Calculated properties

At the PET-MAD-S 1.6 (machine-learned potential) level, InCu3O2 [P2] shows an average volume per atom of 15.2 Å³/atom.